First-principles data

TaIrTiAl (No. 216) by PBEsol (remark: not the ground state) => DOS within ~0.2 eV of E_F 0.870 states/eV per atom, average electron speed at the Fermi level 2.392 10⁵ m/s, spin polarisation in the vicinity of the Fermi level -3.69 %, Voigt–Reuss–Hill shear modulus 81.72 GPa, VRH-averaged elastic modulus E 215.4 GPa, second-order elastic constant C11 265.2 GPa
Rb2MoCl4Br2 (No. 139) by BEEF-vdW => DOS within ~0.2 eV of E_F 0.687 states/eV per atom, spin polarisation in the vicinity of the Fermi level 100 %, largest on-site spin moment 1.718 Bohr magnetons
In4N3As (No. 6) by r²SCAN+SOC => DOS within ~0.2 eV of E_F 0.084 states/eV per atom
CaPtGe (No. 194) by HISS+SOC => DOS within ~0.2 eV of E_F 0.407 states/eV per atom
Hf4PdGa (No. 97) by AM05 => DOS within ~0.2 eV of E_F 0.979 states/eV per atom
HgSnSbBi (R3m) by r2SCAN => DOS within ~0.2 eV of E_F 0.277 states/eV per atom, average electron speed at the Fermi level 5.389 10⁵ m/s
Sn7Si (R3m), +0.75% biaxial strain in the (11-20) plane by PBEsol => DOS within ~0.2 eV of E_F 0.084 states/eV per atom, E_strain 0.987 meV/atom, direction-averaged in-plane stress σ_ip (positive for tension) 0.624 GPa
Ta2MoSi2 (P4/mbm) by PBEsol => DOS within ~0.2 eV of E_F 0.574 states/eV per atom, Voigt–Reuss–Hill shear modulus 129.0 GPa, VRH-averaged elastic modulus E 326.2 GPa, second-order elastic constant C11 404.6 GPa, second-order elastic constant C12 149.9 GPa, second-order elastic constant C13 167.2 GPa
MoTaC2 (No. 194) by r2SCAN => DOS within ~0.2 eV of E_F 0.435 states/eV per atom
NiAg5 (No. 65), biaxially strained by +1.5% in the (001) plane by LDA => DOS within ~0.2 eV of E_F 0.389 states/eV per atom
MgZr4InC2 (No. 187) by LDA => DOS within ~0.2 eV of E_F 0.617 states/eV per atom
Y5C (No. 166) by rVV10 => DOS within ~0.2 eV of E_F 1.182 states/eV per atom, Voigt–Reuss–Hill shear modulus 23.84 GPa, VRH-averaged elastic modulus E 61.62 GPa, second-order elastic constant C11 101.5 GPa, second-order elastic constant C12 37.34 GPa, second-order elastic constant C13 18.74 GPa